Q: What does HSE06-D3(BJ)//r2SCAN+rVV10 give for the reaction N-H* + Hf(NEtMe)4 → N-Hf(NEtMe)3* + HNEtMe (Hf(NEtMe)4 = tetrakis(ethylmethylamido)hafnium) on amorphous Si3N4 film surface with NH2 and NH site densities of 4.3 and 4.3 nm⁻², respectively (cell footprint 2.33 nm²) (remark: not checked against measurements; its edge-sharing tetrahedra may be unusually reactive; one patch of a glass that a learned potential made; the slab has a lower form)?
A: The ΔE_rxn (separated reactants → adsorbed products) is -1.42 eV, the overall reaction energy, separated reactants to separated products is -0.92 eV, the ΔEr for non-interacting reactants going to non-interacting products, with the surface annealed is -1.21 eV and the product desorption energy is 0.50 eV.

Q: What does HSE06 on r2SCAN+rVV10 geometries give for wurtzite AlN alloyed with Zn and Ti at 4.17% and 4.17% of the cation sites, respectively (fully relaxed, one Al44Zn2Ti2N48 SQS, lowest unconstrained polarization switching pathway found for 48 f.u.) (remark: not checked against measurements)?
A: The switching barrier Eb is 84.4 meV per formula unit.